Computed values

With PBEsol+D3(BJ), we obtain for cubic indium selenide In3Se4 in P-43m, No. 215 an E_form of -0.36 eV per atom.